Computed values

DFT-r2SCAN gives TaNbCo4Mo2 (space group P-4m2) (+0.5% biaxial strain in the (001) plane) a cell parameter a of 4.248 angstrom, a cell parameter along the c axis of 5.931 angstrom, a D_calc of 10.88 g/cc, a mean nearest-neighbour distance of 2.583 angstrom, a minimum distance from Ta to its nearest neighbors of 2.585 angstrom and a maximum distance from Ta to its first-shell neighbors of 2.600 angstrom.
N12 gives orthorhombic MoAu2 intermetallic (space group Cmcm) a mean atomic volume of 16.6 Å3/atom.